Computed values

Calculations on monoclinic MnFeIr4Ga8 intermetallic in C2/m, no. 12 with HSE06 (remark: doubtful: the reference from which the result counts may be unsound) yield an alloy formation enthalpy from the R-3m parent compounds MnIr2Ga4 and FeIr2Ga4 of -0.649 meV/atom.